Simulation summary

Compound & Space group & Method & Remark & Top optical phonon [cm⁻¹] \\
\hline
Lu3 N4 Nb1 & Cmmm, #65 & DFT (PBEsol) & without LO-TO splitting & 607 \\